Simulation summary

We ran DFT-r2SCAN on a (110)-cut slab of Hf$_{2}$ZnIn (~8 Å thick, outermost In replaced by Mg) and found that its WF is 3.99 eV.

When a gold dopant on a nickel site (Au$_{Ni}$) in Ni$_{2}$Zr$_{2}$Ge$_{3}$ (P2$_{1}$/m) (1-in-8 replacement) is calculated with DFT-r2SCAN, the electronic density of states near the Fermi level (within about 0.4 eV) is 0.445 states/eV per atom.

We ran RS-DDH on CsB$_{3}$H$_{3}$ (Fm-3m) and found that its theoretical max. energy gap near E$_{F}$ is 6.627 eV and its theoretical highest occupied to lowest unoccupied eigenvalue gap is 6.627 eV.

When a freestanding sheet of Mg$_{2}$VBr$_{6}$ (C2/m) (N = 2 layers) is calculated with HSE06+D3(BJ), the E$_{vac}$ − E$_{VBM}$ is 6.50 eV.

We ran DFT-PBEsol on a hafnium dopant on a scandium site (Hf$_{Sc}$) in ScCoNiGa (F-43m) (1-in-8 replacement) (remark: doubtful: two programs disagree under PBEsol) and found that its total spin moment m$_{s}$ of the cell is 5.286 μB.

We ran BEEF-vdW on ScBiGa$_{4}$Al$_{2}$N$_{8}$ (Pm) and found that its median ħω of optical transitions is 5.841 eV.

We ran SCAN+rVV10 on the ordered MgZr$_{0.5}$Ti$_{0.5}$ (1 1 0) surface (P4mm) (d$_{slab}$ = 8.4 Å) and found that its electronic density of states near the Fermi level (within about 0.2 eV) is 1.048 states/eV per atom.

When a neutral nickel-site vacancy (V$_{Ni}$) (6-fold site) in FeNi$_{3}$P$_{2}$ (C2/c) (calculated in a cell of 24 atoms) is calculated with DFT-PBEsol, the electronic density of states near the Fermi level (within about 0.4 eV) is 0.509 states/eV per atom.